Computed values

crystal  case  functional  remark  result
amorphous InGaZnO_x (In/Ga/Zn molar ratio 1/3/6)  O atom (bonded to 1 Ga and 3 Zn at 1.90 to 2.27 Å), quenched sample no. 1, free of defects  LAK on r²SCAN geometries  such values missed their lab check; a learned potential made the glass  ¹⁷O C_Q 2.27 MHz
amorphous InGaZnO_x (In/Ga/Zn molar ratio 1/1/2)  O atom (bonded to 2 In, 1 Ga and 1 Zn; 3.17 Å from the defect) at an O vacancy holding two H (charge +2; as one H on metal and a hydroxyl; the missing O was bonded to 2 In and 2 Zn; nearest metals In at 2.0 Å, Zn at 2.5 Å, In at 2.8 Å, Zn at 3.1 Å and Zn at 3.5 Å)  r²SCAN  such values missed their lab check; a learned potential made the glass  ¹⁷O C_Q 3.97 MHz; quadrupolar asymmetry parameter η<sub>Q</sub> 0.10
amorphous In-Ga-Zn oxide (In:Ga:Zn = 3:1:2)  O atom (bonded to 2 In, 1 Ga and 1 Zn; to 1 In, 1 Ga and 1 Zn without the defect; 2.36 Å from the defect) at interstitial H (charge +1; as a hydroxyl; nearest metals Zn at 2.5 Å, Ga at 2.5 Å, In at 2.6 Å, In at 2.8 Å and In at 2.9 Å)  HSE06 on r²SCAN geometries  such values missed their lab check; a learned potential made the glass  ¹⁷O C_Q 2.71 MHz
amorphous In-Ga-Zn oxide (In:Ga:Zn = 1:1:4)  O atom (bonded to 1 In and 3 Zn at 1.97 to 2.19 Å) (the higher in coupling of 2 such), defect-free, quenched sample 2  LAK on r²SCAN geometries  such values missed their lab check; a learned potential made the glass  ¹⁷O C_Q 2.57 MHz